First-principles data

| Crystal | Symmetry | Case | Method | Remark | E_surf [J/m^2] |
|---|---|---|---|---|---|
| monoclinic MgHf2S4 | C2/m | (001) face, 11.0 Å thick film | HSE06 | doubtful: it includes the strain energy of another functional's geometry | 1.70 |
| hexagonal ordered LaAs0.5Sb0.5 | P6_3/mmc | (11-20) face, 8.8 Å thick film | r²SCAN | - | 0.92 |
| BaCdBiF | P4/nmm | (100) surface, 9.3 Å film | rev-vdW-DF2 | doubtful: it includes the strain energy of another functional's geometry | 0.58 |
| monoclinic KHfO3 | C2/c | (110) face, 7.7 Å thick film | HSE06 | doubtful: it includes the strain energy of another functional's geometry | 0.32 |
| orthorhombic copper germanium sulfide | Imm2 | (100) face, 7.5 Å thick film | N12 | doubtful: it includes the strain energy of another functional's geometry | 0.26 |
| tetragonal Mg2HfZn3 | P4/mmm | (101) face, 12.0 Å thick film | mBEEF | doubtful: it includes the strain energy of another functional's geometry | 1.33 |
| monoclinic ordered In0.5GaAl0.5O3 | C2/c | (001) face, 5.2 Å thick film | LDA | doubtful: it includes the strain energy of another functional's geometry | 1.41 |
| orthorhombic Ba3Sr2Pt | Immm | (100) face, 8.8 Å thick film | PBEsol | - | 0.47 |